AsGe$_{2}$Pd$_{6}$ in P31m / r2SCAN / cell parameter a 6.818 angstrom / cell length c 3.383 angstrom